DFT results

orthorhombic Nb3Mn2FeB4 [Pmmn]; r²SCAN; magnetic moment 0.0 μB per atom
tetragonal Dy4Ir7Sn6 [I4mm]; r²SCAN (remark: 4f moments left out); magnetic moment 0.0 μB per atom
GaMoF6 [R-3]; r2SCAN+U (remark: the magnetic order is undecided); magnetic moment 0.4 μB per atom
monoclinic LiAuIn2Se4 [C2/m]; r2SCAN+rVV10; magnetic moment 0.0 μB per atom
tetragonal Rh2FeSb [I4/mmm]; r²SCAN; magnetic moment 0.9 μB per atom; vs expt.: Rh2FeSb (phase not stated): saturation moment per atom 0.7 μB (77 K, in 7 kOe)
orthorhombic MoGaGe [Fdd2]; r²SCAN; magnetic moment 0.0 μB per atom
monoclinic Mg10Ge2Sb2Te3 [C2]; GGA-PBE; magnetic moment 0.0 μB per atom
K2NaCrF6 [Fm-3m]; r2SCAN+rVV10; magnetic moment 0.0 μB per atom
trigonal NaLi2YP2 [P-3m1]; r²SCAN; magnetic moment 0.0 μB per atom
cubic SrMg2 [Fd-3m]; r²SCAN; magnetic moment 0.0 μB per atom
Ca2CoReO6 [P21/c]; r2SCAN+U; magnetic moment 0.2 μB per atom
orthorhombic VMn2Co3As3 [Imm2]; r²SCAN; magnetic moment 0.8 μB per atom
K2NaAlAs2 [Ibam]; GGA-PBE; magnetic moment 0.0 μB per atom
tetragonal Nb3Ir3Ga2As [I-4m2]; r²SCAN; magnetic moment 0.0 μB per atom
orthorhombic VO [Pmmn]; HSE06; magnetic moment 0.0 μB per atom
hexagonal CaMoC2 [P63/mmc]; r²SCAN; magnetic moment 0.0 μB per atom
trigonal CsCaYCl6 [P-31c]; GGA-PBE; magnetic moment 0.0 μB per atom
orthorhombic RbKNb2O6 [Imm2]; HSE06; magnetic moment 0.0 μB per atom
Na2Mn4CdP4 [Pmm2]; r²SCAN; magnetic moment 0.0 μB per atom
CsHIF7 [Amm2]; GGA-PBE; magnetic moment 0.0 μB per atom
TlBF4 [I41/amd]; GGA-PBE; magnetic moment 0.0 μB per atom
eta-MgZn2 [P63/mmc]; r²SCAN; magnetic moment 0.0 μB per atom
tetragonal Cu2Se [P43212]; HSE06; magnetic moment 0.0 μB per atom
rhombohedral BiGeTe3 [R-3]; LDA; magnetic moment 0.0 μB per atom
tetragonal FeCoNi2Be6 [P4/mmm]; r²SCAN; magnetic moment 0.0 μB per atom
monoclinic Gd4TeSeS4 [P2/m]; r2SCAN+D3; magnetic moment 0.0 μB per atom
rhombohedral Na11Au9 [R-3m]; r²SCAN; magnetic moment 0.0 μB per atom
tetragonal Cs2MgPdF6 [I4/mmm]; r2SCAN+rVV10; magnetic moment 0.0 μB per atom
Na2Li3B5O10 [P21/c]; HSE06; magnetic moment 0.0 μB per atom
AgBr2 [C2/m]; HSEsol; magnetic moment 0.3 μB per atom
tetragonal Sr3Pd4Pt2Zn6 [I4/mmm]; r2SCAN+rVV10; magnetic moment 0.0 μB per atom
tetragonal NaCu3Se2 [P4/nmm]; HSE06; magnetic moment 0.0 μB per atom